| crystal | system | theory | remark | result |
|---|---|---|---|---|
| polar orthorhombic (Pca21) HfO2 with La on 6.25% of the cation sites and Ta on 6.25% of the cation sites | (001) film at +2% biaxial strain, one quasi-random Hf28La2Ta2O64 cell, uniform polarization reversal with the polar and spacer layers swapping roles | r2SCAN+rVV10 | not checked against measurements; the path passes a structure below both polar states; the band's highest image may be no saddle | activation barrier for ferroelectric switching 13.4 meV per formula unit |
| La,F-codoped polar orthorhombic ZrO2 (Pca2₁) with La on 6.25% of cation sites and F on 3.12% of anion sites | stress-free, one quasi-random Zr30La2O62F2 cell, uniform polarization reversal with the polar and spacer layers swapping roles | DFT (PBEsol) | not checked against measurements | activation barrier for ferroelectric switching 45.8 meV per formula unit; reaction energy of polarization switching, E_final − E_initial, without dopant rearrangement 30.4 meV per formula unit; Ps along c (ΔP/2) 48.6 μC/cm2 |
| transition state of the first step in aqueous-phase Ta-O cleavage of the Ta2O5 model compound TaO(OH)2-OTaO(OH)2 by F⁻ | no further explicit waters, etchant at 1 mol/L, a path on which the metal first binds the new group; at this point: Ta-F forms | B3LYP-D4/C-PCM | - | r(Ta–O_leaving) 1.942 Å; unsigned wavenumber of the imaginary mode 109 cm^-1; internuclear distance of the nascent Ta–F bond 2.953 Å; angle θ between the incipient bond and the bond to the leaving group (LG) 81 degrees |
| single Pd adatom on monolayer MoSe2 | - | r2SCAN+rVV10 | this method missed its lab check on barriers | minimum activation energy for surface diffusion by hopping 0.423 eV |
| amorphous In-Zn oxide (In:Zn = 5:1) | O atom (bonded to 3 In and 1 Zn; 3.00 Å from the defect) (the lower in shift of 2 such) at an O vacancy (charge +2; the missing O was bonded to 1 In and 2 Zn; nearest metals In at 2.2 Å, Zn at 2.3 Å, Zn at 2.5 Å, In at 3.2 Å and In at 3.7 Å) | DFT (r2SCAN) | not checked against measurements; a learned potential made the glass; without the cell's charged background, about 0.2 eV higher per unit of positive charge; with the core hole its sign may differ | O 1s binding energy shift in the initial-state approximation, relative to the O mean in the pristine film 0.39 eV; initial-state contribution to the O 1s binding energy shift, referenced to the same atom with no defect present 0.10 eV |
| BP (F-43m) with Sn on 3.12% of the B sites (1.3×10²¹ cm⁻³) | periodic array of neutral dopants, at the undoped r2SCAN lattice, no spin-orbit coupling | HSE06 on r2SCAN geometries | this method missed its lab check | calculated change in Eg on adding as many electrons to the undoped host in jellium -0.033 eV; Drude effective mass of the pure host with as many conduction electrons on a homogeneous positive background 0.407 m0; unscreened plasma frequency of the undoped host with the same number of electrons in a jellium background 2.13 eV |
| H at an interstitial site in amorphous In-Hf oxide (In:Hf = 5:1 at. ratio) | 155-atom sample no. 5 | r2SCAN + transition-state theory | a learned potential made the glass; the activation energy is too high, to judge by measurements on In-Ga-Zn oxides | Ea(D) of the defect (q = +1, 100–400 °C) 0.91 eV; log D0 (base 10, D0 in cm²/s) from the Arrhenius relation D = D0 exp(-Ea/kT), q = +1, 100 to 400 °C -2.1 |
| breakdown of CHCHCCHCO already adsorbed on iridium (100) into CHCHCCH* and CO* | - | rev-vdW-DF2 | - | C–C distance at the transition state (breaking bond) 1.85 Å; magnitude of the TS imaginary frequency with the slab atoms held fixed 391 cm^-1; total net Bader charge of the adsorbed species in the TS geometry -0.76 e; ΔE_ZPE‡ for the forward reaction -0.05 eV |